Calculated properties

Al1 Au1 Ti1(11-20) surface [P-6m2], 10.9 Å film / EAM (force field) / specific surface energy: 0.97 J m-2
Rh2 Ta1(101) surface [I41/amd], 7.6 Å film / HISS (remark: doubtful: it includes the strain energy of another functional's geometry) / specific surface energy: 3.03 J m-2
Ag1 F2 H1(11-20) surface [R-3m], 5.5 Å film / GGA-PBEsol / specific surface energy: 0.20 J m-2
Au4 Nb1(110) surface [I4/m], 4.5 Å film / r²SCAN / specific surface energy: 1.20 J m-2
Mg1 Pt2 Sr1 Ti1(100) surface [I-4m2], 6.4 Å film / GGA-PBEsol / specific surface energy: 1.24 J m-2
B2 Cr1 W1(110) surface [I41md], 6.4 Å film / HSE (remark: doubtful: it includes the strain energy of another functional's geometry) / specific surface energy: 2.89 J m-2
dizirconium carbide(10-11) surface [R-3m], 11.3 Å film / r²SCAN / specific surface energy: 2.26 J m-2
tin arsenide(10-10) surface [P63/mmc], 6.9 Å film / GGA-PBEsol / specific surface energy: 0.54 J m-2
In3Ga4Ge2 [P-62m], (10-10) surface, 12.5 Å film / GGA-PBEsol / specific surface energy: 0.58 J m-2
Hf2Pt2AlSb [I-42d], (110) surface, 8.8 Å film / GGA-PBEsol / specific surface energy: 1.95 J m-2
Na1 P1 Se3(010) surface [C2/m], 11.5 Å film / SevenNet-0 (machine-learned potential) / specific surface energy: 0.08 J m-2
Ag8 Mg1 Sn2(110) surface [C2/m], 7.9 Å film / HSE12s (remark: doubtful: it includes the strain energy of another functional's geometry) / specific surface energy: 0.86 J m-2